Simulation summary

r²SCAN run on rhombohedral AlLaO3 (R-3c, #167), W_i (remark: the guest may have taken a host atom's site) finished: Bader charge on W for defect charge state q = +6 = 3.13 e, Bader charge on W for defect charge state q = +5 = 2.81 e